{"compound": "Zr_Hf at the (100) twin boundary in monoclinic HfO2", "system": "q = 0, boundary area per solute 1.10 nm²", "method": "DD-PBE0", "remark": "not checked against measurements", "solute binding energy at the most stable site relative to a substitutional site in bulk HfO2, negative if bound [eV]": 0.00}